Calculated properties

ωB97M-V/SMD//B3LYP-D4 run on the aqueous reaction H3PO4 + Si(OH)(OSiH3)2(NHSiH3) → SiH3(NH2) + Si(OH)(OSiH3)2(OP(O)(OH)2), undissociated molecules at 1 mol/L in pure water, no explicit solvent (remark: checked against only a few measurements) finished: free energy of reaction ΔGr (T = 25 °C) = -32.0 kJ/mol, Eel(products) − Eel(reactants) = -37.1 kJ/mol
ωB97M-V/SMD//B3LYP-D4 run on aqueous reaction H3PO4 + H6N2O2Si2 (SMILES O[Si]1(O)N[SiH2]N1) → Si(OH)2(NHSiH2NH2)(OP(O)(OH)2), undissociated species, c = 1 mol/L, pure H2O as implicit solvent only (remark: checked against only a few measurements) finished: free energy of reaction ΔGr (T = 25 °C) = -121.4 kJ/mol, Eel(products) − Eel(reactants) = -185.5 kJ/mol
r2SCAN-D4/SMD//B3LYP-D4 run on aqueous HCl + Hf(OH)3(OHf(OH)3) reaction that gives HfCl(OH)3 + Hf(OH)4, undissociated species, c = 1 mol/L, pure H2O as implicit solvent only (remark: checked against only a few measurements) finished: free energy of reaction ΔGr (T = 25 °C) = -37.0 kJ/mol
LC-ωPBE-D3(BJ)/SMD//B3LYP-D4 run on aqueous reaction HF + Si(OH)3(C(SiH3)3) → SiF(OH)3 + SiH3(CH(SiH3)2), undissociated species, c = 1 mol/L, pure H2O as implicit solvent only (remark: checked against only a few measurements; the continuum hydrates HF too weakly) finished: free energy of reaction ΔGr (T = 25 °C) = -109.3 kJ/mol